Q: What does MACE-MPA-0 (machine-learned potential) give for orthorhombic SnFeMn2 (Ama2, orthorhombic)?
A: The Hill-averaged shear modulus G_H is 47.04 GPa and the Young's modulus (Voigt–Reuss–Hill average) is 118.3 GPa.

Q: What does DFT (PBEsol) give for a neutral Sb vacancy in In3As2Sb (P3m1) (24-atom cell)?
A: The average outward movement of the atoms coordinating the defect site is -0.239 Å and the displacement d_max of the most displaced host atom is 0.466 Å.

Task: estimate the MACE-MPA-0+D3(BJ) (machine-learned potential) result for rhombohedral ordered NaTa0.5Nb0.5O3 (R3m, rhombohedral).
Answer: V/N 12.6 A^3/atom

Q: What does DFT (r2SCAN) give for the neutral Zn vacancy in orthorhombic Zn2Th3La (Fmm2, orthorhombic) (supercell size: 24 atoms, reference: pure elements)?
A: The ΔE_f is 1.27 eV.

Q: What does DFT (LDA) give for a neutral Si-on-W antisite defect in tetragonal ordered W0.5Mo0.5Ge0.5Si1.5 (P4mm, tetragonal) (cell size N_atoms = 24)?
A: The DOS near E_F (about ±0.4 eV) is 0.283 states/eV per atom.

Task: estimate the DFT (PBEsol) result for the (0001) surface of Au2Cu (P-3m1) (6.6 Å film).
Answer: average nearest-neighbor distance 2.660 Å, vertical distance between the film's topmost and bottommost nuclei 4.184 Å and closest atom–atom distance 2.660 Å

Q: What does DFT (PBE) give for a (001) film of silica (≈9 Å thick, O → S substitution at the outermost O sites)?
A: The average nearest-neighbor distance is 1.678 Å, the vertical height h between the lowest and highest atoms is 9.579 Å and the distance from a substituent to the closest unsubstituted atom of the slab is 1.946 Å.

Q: What does DFT (LDA) give for a sheet of monoclinic Hf3SSe3Te2 (Cm, monoclinic) (number of layers: 1) (remark: doubtful: it includes the strain energy of another functional's geometry)?
A: The E_f is -1.17 eV/atom.

Task: estimate the DFT (r2SCAN) result for tetragonal ordered Sn0.5Ge0.5PbSe2 (P4/mmm, tetragonal).
Answer: Hill-averaged shear modulus G_H 32.62 GPa, Young's modulus (Voigt–Reuss–Hill average) 81.29 GPa, maximum zone-centre vibrational frequency of the computational cell 107.2 1/cm, VRH Poisson's ratio 0.246, polycrystalline longitudinal elastic wave velocity v_l 3.722 km s⁻¹ and transverse wave speed c_T in a polycrystalline solid 2.161 km s⁻¹

Task: estimate the optB86b-vdW result for tetragonal ZrCo2Si2(100) surface (I4/mmm, tetragonal) (3.7 Å slab).
Answer: DOS near E_F (about ±0.2 eV) 0.882 states/eV per atom

Task: estimate the DFT (PBEsol) result for cubic PbAg(110) surface (Pm-3m, cubic) (15.5 Å slab) (remark: doubtful: it includes the strain energy of another functional's geometry).
Answer: E_surf 0.58 J m-2

Q: What does DFT (PBE) give for theta-alumina(100) surface (11.6 Å slab)?
A: The average nearest-neighbor distance is 1.800 Å, the vertical distance between the film's topmost and bottommost nuclei is 9.709 Å and the closest atom–atom distance is 1.763 Å.